## MoF2 adsorbed on Mo(110) precovered with 8.0 N per nm², 1.12 nm² cell
rev-vdW-DF2 results
remark: the surface itself rearranges
total net Bader charge summed over the adsorbate atoms: 0.35 e
adsorption-induced work function change: 0.24 eV
harmonic ν_max of the adsorbate: 627 cm-1